Calculated properties

At the B3LYP-D4/C-PCM with no outer waters level, [Ge(C6H5O)(OH)3(H2O)](aq) (trigonal bipyramidal, singlet, ligand bound by 1 phenolic O; ligand, in any protonation state: phenolate) shows a Ge–O(phenolic) bond length of 1.835 Å, a shortest Ge–O(hydroxide) distance of 1.783 Å, a greatest germanium–oxygen distance to coordinated OH⁻ of 1.788 Å and a Ge–O(water) bond distance of 2.250 Å.